At the r2SCAN meta-GGA level, an a-AlO0.33N0.78/1L-MoSe2 gate stack (remark: a learned potential made the glass; this method failed its lab check) shows an insulator mass density ρ of 3.034 g cm⁻³ and an insulator ε_∞ of 3.930.
At the r2SCAN meta-GGA level, an a-Al0.8Mg0.2O1.4/4H-SiC gate stack (remark: a learned potential made the glass) shows an insulator mass density ρ of 2.905 g cm⁻³ and an insulator ε_∞ of 2.667.
At the r2SCAN meta-GGA level, amorphous Nb0.7Mg0.3O2.05 on monolayer MoS2 (remark: a learned potential made the glass; this method failed its lab check) shows an insulator mass density ρ of 3.879 g cm⁻³ and an insulator ε_∞ of 3.873.
At the r2SCAN meta-GGA level, an a-Al2Ca2O5/GaN gate stack (remark: a learned potential made the glass) shows an insulator mass density ρ of 2.852 g cm⁻³ and an insulator ε_∞ of 2.837.
According to r2SCAN meta-GGA, an a-Ca0.9Mg0.1O/4H-SiC gate stack (remark: a learned potential made the glass) has an insulator mass density ρ of 2.932 g cm⁻³ and an insulator ε_∞ of 3.296.
According to r2SCAN meta-GGA, an a-Al0.5Ca0.5O0.76N0.33/4H-SiC gate stack (remark: a learned potential made the glass) has an insulator mass density ρ of 2.914 g cm⁻³ and an insulator ε_∞ of 3.433.
According to r2SCAN meta-GGA, an a-Nb0.6Si0.4O2.3/GaN gate stack (remark: a learned potential made the glass) has an insulator mass density ρ of 3.179 g cm⁻³ and an insulator ε_∞ of 3.194.
According to r2SCAN meta-GGA, amorphous Ti0.8Hf0.2O1.22N0.52 on Si (remark: a learned potential made the glass; this method failed its lab check) has an insulator mass density ρ of 4.913 g cm⁻³ and an insulator ε_∞ of 6.006.
At the r2SCAN meta-GGA level, an a-ScO1.29N0.14/GaN gate stack (remark: a learned potential made the glass) shows an insulator mass density ρ of 3.642 g cm⁻³ and an insulator ε_∞ of 4.440.
At the r2SCAN meta-GGA level, an a-Al0.7Mg0.3O1.35/1L-WSe2 gate stack (remark: a learned potential made the glass; this method failed its lab check) shows an insulator mass density ρ of 2.900 g cm⁻³ and an insulator ε_∞ of 2.679.
According to r2SCAN meta-GGA, an a-TiO1.22N0.52/4H-SiC gate stack (remark: a learned potential made the glass) has an insulator mass density ρ of 3.604 g cm⁻³ and an insulator ε_∞ of 6.176.
At the r2SCAN meta-GGA level, an a-ScO1.29N0.14/4H-SiC gate stack (remark: a learned potential made the glass) shows an insulator mass density ρ of 3.642 g cm⁻³ and an insulator ε_∞ of 4.440.
At the r2SCAN meta-GGA level, an a-TiO2/InGaAs2 gate stack (remark: a learned potential made the glass; this method failed its lab check) shows an insulator mass density ρ of 3.211 g cm⁻³ and an insulator ε_∞ of 4.547.
At the r2SCAN meta-GGA level, an a-TiO2/1L-MoSe2 gate stack (remark: a learned potential made the glass; this method failed its lab check) shows an insulator mass density ρ of 3.211 g cm⁻³ and an insulator ε_∞ of 4.547.
At the r2SCAN meta-GGA level, an a-Al0.7Si0.3O1.65/InAlAs2 gate stack (remark: a learned potential made the glass; this method failed its lab check) shows an insulator mass density ρ of 2.523 g cm⁻³ and an insulator ε_∞ of 2.377.
At the r2SCAN meta-GGA level, an a-Sc0.7Hf0.3O1.65/1L-WS2 gate stack (remark: a learned potential made the glass; this method failed its lab check) shows an insulator mass density ρ of 5.590 g cm⁻³ and an insulator ε_∞ of 4.189.
According to r2SCAN meta-GGA, an a-Sr0.6Ca0.4O/GaN gate stack (remark: a learned potential made the glass) has an insulator mass density ρ of 3.808 g cm⁻³ and an insulator ε_∞ of 3.336.
According to r2SCAN meta-GGA, an a-Sc0.8Zr0.2O1.6/4H-SiC gate stack (remark: a learned potential made the glass) has an insulator mass density ρ of 4.080 g cm⁻³ and an insulator ε_∞ of 4.300.
According to r2SCAN meta-GGA, an a-Al2Ba2O5/1L-MoS2 gate stack (remark: a learned potential made the glass; this method failed its lab check) has an insulator mass density ρ of 4.263 g cm⁻³ and an insulator ε_∞ of 2.956.
At the r2SCAN meta-GGA level, amorphous Al0.8Si0.2O0.97N0.42 on GaN (remark: a learned potential made the glass) shows an insulator mass density ρ of 2.935 g cm⁻³ and an insulator ε_∞ of 3.067.
At the r2SCAN meta-GGA level, an a-Sr0.9Hf0.1O1.1/Si gate stack (remark: a learned potential made the glass; this method failed its lab check) shows an insulator mass density ρ of 4.689 g cm⁻³ and an insulator ε_∞ of 3.300.
According to r2SCAN meta-GGA, an a-Ti0.9Al0.1O1.95/4H-SiC gate stack (remark: a learned potential made the glass) has an insulator mass density ρ of 3.153 g cm⁻³ and an insulator ε_∞ of 4.280.
According to r2SCAN meta-GGA, an a-Al0.9Ba0.1O1.05N0.26/GaN gate stack (remark: a learned potential made the glass) has an insulator mass density ρ of 3.263 g cm⁻³ and an insulator ε_∞ of 3.023.
At the r2SCAN meta-GGA level, an a-CaO/GaN gate stack (remark: a learned potential made the glass) shows an insulator mass density ρ of 2.974 g cm⁻³ and an insulator ε_∞ of 3.377.